Ga2 Se4 Te1 in I4/m, +1% uniaxial strain along [001] by HSE06 -> lattice parameter along the a axis 7.648 Å, c lattice constant 6.515 Å, density 5.080 g cm⁻³, average nearest-neighbor distance ⟨dNN⟩ 2.489 Å, shortest bond length from Ga to its first coordination sphere 2.435 Å, longest Ga bond length in the first coordination shell 2.435 Å
As4 Ga2 Sr3 in C2/c, -0.8% biaxial strain in the (100) plane by HSE06 -> lattice parameter along the a axis 13.64 Å, b-axis length 10.44 Å, c lattice constant 6.773 Å, density 4.835 g cm⁻³, average nearest-neighbor distance ⟨dNN⟩ 2.676 Å, shortest bond length from Ga to its first coordination sphere 2.465 Å; vs measured: unstrained As4 Ga2 Sr3 (C2/c): density = 4.847 g/cm³ (single crystal, 200 K, calculated from X-ray cell)
Cs1 K2 Mn1 O4 in I-42m by HSE06 -> lattice parameter along the a axis 6.420 Å, c lattice constant 7.830 Å, density 3.397 g cm⁻³, average nearest-neighbor distance ⟨dNN⟩ 2.122 Å
MgCdZn2O4 in R3m, +1% biaxial strain in the (11-20) plane by r²SCAN -> lattice parameter along the a axis 3.307 Å, c lattice constant 33.31 Å, density 5.288 g cm⁻³, average nearest-neighbor distance ⟨dNN⟩ 1.994 Å, shortest bond length from O to its first coordination sphere 1.949 Å, longest O bond length in the first coordination shell 2.219 Å
Hg2 La1 Tl1 in Fm-3m by PBEsol -> lattice parameter along the a axis 7.427 Å, density 12.07 g cm⁻³, average nearest-neighbor distance ⟨dNN⟩ 3.216 Å
C12 F8 N4 S2 in C2/m, at 4.5 GPa by r2SCAN+D3(BJ) (remark: doubtful: the cell may not be fully relaxed) -> lattice parameter along the a axis 9.796 Å, b-axis length 5.529 Å, c lattice constant 10.08 Å, density 2.534 g cm⁻³, average nearest-neighbor distance ⟨dNN⟩ 1.356 Å, shortest bond length from F to its first coordination sphere 1.296 Å
Pt1 Rh3 Y4 in P4/mmm, +1% biaxial strain in the (110) plane by r²SCAN -> lattice parameter along the a axis 4.842 Å, c lattice constant 6.974 Å, density 8.732 g cm⁻³, average nearest-neighbor distance ⟨dNN⟩ 2.980 Å, shortest bond length from Y to its first coordination sphere 2.977 Å, longest Y bond length in the first coordination shell 2.990 Å
Co1 Pd4 in I4/mmm, spins parallel by PBEsol -> lattice parameter along the a axis 2.698 Å, c lattice constant 18.97 Å, density 11.65 g cm⁻³, average nearest-neighbor distance ⟨dNN⟩ 2.625 Å